Calculated properties

crystal & symmetry & theory & enthalpy of formation [eV atom⁻¹] \\
\hline
Cs$_2$BaBr$_4$ & I$\bar{4}$2d & r2SCAN & -2.23 \\
Rb$_2$AgFeCl$_6$ & I4/m & r2SCAN+U+rVV10 & -1.51 \\
Fe$_2$Ni$_2$PdAs$_4$ & P4/mmm & r2SCAN+rVV10 & -0.06 \\
GdSc$_3$O$_6$ & P2$_1$/c & r2SCAN & -3.80 \\
MnIrO$_4$ & I4$_1$md & r2SCAN+U & -1.43 \\
TiAlAs$_2$ & Pnma & r2SCAN+rVV10 & -0.52 \\
MoNBr$_2$ & Ama2 & r2SCAN+U+rVV10 & -0.34 \\
Li$_2$SrIn$_2$Ge$_2$ & R$\bar{3}$m & r2SCAN & -0.47 \\
CuMgNiCoSe$_4$ & R3m & r2SCAN+rVV10 & -0.51 \\
AgCu$_2$SbO$_4$ & P2/c & r2SCAN+rVV10 & -0.88 \\
HfMoFe$_4$Ga$_2$ & P4/mmm & r2SCAN & -0.08 \\
MgCoCuZn$_2$As$_3$ & P1 & r2SCAN+rVV10 & -0.24 \\